Computed values

trigonal Fe₂ZnHgSb₄ in P3̄m1 by PBEsol → density of states within about 0.4 eV of the Fermi level 0.798 states/eV per atom, spin polarisation near the Fermi level -47.58 %, largest spin moment on one atom 1.310 μB
monoclinic InGaAl₂O₆ in Cm by PBE → mean electron effective mass 0.29 m_e
CrB-type SrSi, (100) face, film thickness 9.6 Å by PBE+D3 → work function 3.24 eV
tetragonal Cs₅KTe₂H₂ in I4/mmm by PET-OMat-S (machine-learned potential) → formation energy -0.68 eV/atom